orthorhombic CuGeO3 [Pmma], +1% biaxial strain in the (001) plane | PBEsol+SOC (remark: not the ground state) | magnetization M 0.2 μB per atom
AlCoRhNi [Pmmm] | HSE06 | magnetization M 0.7 μB per atom
tetragonal CoNi5 [P4/mmm], -0.8% uniaxial strain along [110] | PBEsol | magnetization M 0.8 μB per atom
monoclinic Cu2NiPbO4 [P2/m], on the lattice of Cu2NiSnO4 | r2SCAN | magnetization M 0.2 μB per atom
Co4AlIn2Ge [Pmmm] | rVV10 | magnetization M 0.2 μB per atom
NbFe4Au [F-43m] | PBEsol | magnetization M 1.0 μB per atom
orthorhombic K2V2Br5Cl [Amm2], on the lattice of Rb2V2Br5Cl | BLYP+U | magnetization M 0.6 μB per atom
orthorhombic TiCo5 [Cmmm] | r2SCAN (remark: doubtful) | magnetization M 1.1 μB per atom